Calculated properties

Task: estimate the rVV10 result for ZrSeTe (C2/m) (remark: without LO-TO splitting).
Answer: maximum zone-center phonon frequency (no LO-TO splitting) 222 cm⁻¹

Task: estimate the optPBE-vdW result for rhombohedral HgPb$_{3}$Se$_{3}$Te (R3m) (external pressure of 8 GPa) (remark: without LO-TO splitting).
Answer: maximum zone-center phonon frequency (no LO-TO splitting) 155 cm⁻¹